With hybrid DFT (HSE06), we obtain for TiTaMg₂ (P4/mmm, #123) (in the TiTaIn₂ lattice) a density of states within about 0.2 eV of the Fermi level of 0.583 states/eV per atom, a spin polarisation near the Fermi level of -5.25 % and a largest spin moment on one atom of 1.241 μB.
Calculations on Li₂HgSiS₂Se₂ (C2, #5) with DFT-PBEsol (remark: without LO-TO splitting) yield a top optical phonon of 513 cm⁻¹.
Calculations on CdSbP (C2, #5) with hybrid DFT (HSE06) yield a calculated band gap of 0.75 eV.
With PET-OMAD-S (machine-learned potential), we obtain for Cd₇STe₆ (R3̄m, #166) a lowest optical phonon at the zone centre (negative if imaginary) of -44.22 cm⁻¹.
Calculations on Zr₂AuAg (P4/mmm, #123) with PET-OMat-S (machine-learned potential) yield an elastic constant C44 of 66.71 GPa, a Poisson's ratio (Hill average) of 0.407, a longitudinal speed of sound in a polycrystal of 3.672 km/s, a transverse speed of sound in a polycrystal of 1.451 km/s and an elastic Debye temperature of 181.1 K.
Calculations on Sb₂Se₃ (antimony triselenide) (Fdd2, #43) with SevenNet-0 (machine-learned potential) (remark: doubtful: it relaxed to a cell whose proportions differ from the given one's by over 8%) yield an energy of formation of -0.20 eV per atom. Experiment gives Sb2Se3 (Pnma) a formation enthalpy of -30.5 kcal/mol (298 K, high-temperature calorimetry).
Calculations on TaV₂MoO₆ (R3, #146) (5 GPa) with SevenNet-l3i5 (machine-learned potential) yield a volume of 11.6 Å³ per atom.
With DFT (r2SCAN), we obtain for Pb3Mg2S5 (R-3m) a volume of 23.0 Å³ per atom.
Calculations on Ru₂IrNi₂Al₅ (P4mm, #99) ([100] axis strained uniaxially by -3%) with hybrid DFT (HSE06) yield a density of states within about 0.2 eV of the Fermi level of 0.275 states/eV per atom.
Calculations on TaTiZn4 (Pmmm) with SevenNet-l3i5 (machine-learned potential) (remark: without LO-TO splitting) yield a top optical phonon of 233 cm⁻¹.
With DFT (LDA), we obtain for Zr₄InN₂S (P6̄m2, #187) a volume of 15.5 Å³ per atom.
With r2SCAN+rVV10, we obtain for GaSiIO₆ (P312, #149) a volume of 9.9 Å³ per atom.
Calculations on Sc₂BiSe (R3̄m, #166) with rev-vdW-DF2 yield a density of states within about 0.2 eV of the Fermi level of 0.553 states/eV per atom, a mean Fermi velocity of 4.164 10⁵ m/s, a shear modulus (Hill average) of 40.38 GPa, a Young's modulus (Hill average) of 101.7 GPa, an elastic constant C11 of 117.1 GPa and an elastic constant C12 of 36.65 GPa.
Calculations on Sn₃C₂Ge (Imm2, #44) with LAK (remark: doubtful: it includes the strain energy of another functional's geometry) yield an energy of formation of 0.70 eV per atom.
Calculations on ZrTiTa4Mo6 (C2/m) with PET-OMat-S (machine-learned potential) yield a volume of 17.0 Å³ per atom.
With PET-OMAD-S (machine-learned potential), we obtain for Ir₂Au (I4/mmm, #139) an energy of formation of 0.20 eV per atom.
Calculations on Si2GeSn (Cm) with DFT (r2SCAN) yield an energy of formation of 0.20 eV per atom.
Calculations on LuMoN₃ (Cmcm, #63) with PET-OMAD-S (machine-learned potential) yield a shear modulus (Hill average) of 54.28 GPa, a Young's modulus (Hill average) of 144.4 GPa, a Poisson's ratio (Hill average) of 0.330, a longitudinal speed of sound in a polycrystal of 5.127 km/s, a transverse speed of sound in a polycrystal of 2.580 km/s and an elastic Debye temperature of 368.8 K.
Calculations on CdZn₃S₄ (Amm2, #38) with DFT (LDA) (remark: doubtful: it includes the strain energy of another functional's geometry) yield an energy of formation of -0.81 eV per atom.
Calculations on 1T-platinum(IV) sulfide (P3̄m1, #164) (3 GPa) with M06-SX yield a calculated smallest direct gap of 1.615 eV.
With MACE-MPA-0 (machine-learned potential), we obtain for Ag₂CaSnCl₆ (R3, #146) a lowest optical phonon at the zone centre (negative if imaginary) of 33.71 cm⁻¹.
With DFT (r2SCAN), we obtain for ZnSnAs2 (R3m) a lattice constant a of 4.153 Å, a lattice constant c of 20.33 Å, a density of 5.479 g/cm³ and a mean distance to the nearest neighbour of 2.509 Å. When ZnSnAs2 (I-42d) is measured, the density is 5.53 g/cm³ (298 K, pycnometry).
With r2SCAN+SOC, we obtain for Zn3Sc2Os (P4/mmm) an energy of formation of -0.33 eV per atom.
With hybrid DFT (HSE06), we obtain for Ti2NbMo5 (C2/m) a calculated band gap of 0.00 eV.
With PET-OMAD-S (machine-learned potential), we obtain for SrMg₂InSn (I4mm, #107) (+5.4% shear, axes [110] and [001]) an energy relative to the unstrained cell of 6.669 meV/atom and a shear stress of 1.429 GPa.
Calculations on NiCuGa (Amm2) with DFT (r2SCAN) yield an energy of formation of -0.14 eV per atom.
With DFT (r2SCAN), we obtain for Co₄Ni (Immm, #71) ((100)-plane biaxial strain: +2.4%) (remark: without LO-TO splitting) a top optical phonon of 238 cm⁻¹.
Calculations on CaS (calcium sulphide) (P6₃/mmc, #194) ([112̄0] axis strained uniaxially by -0.5%) with DFT (r2SCAN) yield an energy relative to the unstrained cell of 0.201 meV/atom and a uniaxial stress, positive in tension of -0.474 GPa.
With DFT (r2SCAN), we obtain for CsRbCa₂Sb₂ (P4mm, #99) (remark: doubtful) a hole mass (harmonic mean over directions) of 2.768 m_e.
With DFT (LDA), we obtain for Pb₃CdS₄ (C2/m, #12) a hole mass (harmonic mean over directions) of 0.240 m_e, a shear modulus (Hill average) of 30.11 GPa, a Young's modulus (Hill average) of 78.82 GPa, a Poisson's ratio (Hill average) of 0.309 and a longitudinal speed of sound in a polycrystal of 3.764 km/s.
With HSE06+D3(BJ), we obtain for AsNS₂F₆ (C2/m, #12) (1.5 GPa) a volume of 14.8 Å³ per atom.
Calculations on BaSrS₂O₈ (R3̄, #148) (10 GPa) with PBEsol0+SOC yield a lowest optical phonon at the zone centre (negative if imaginary) of -27.86 cm⁻¹.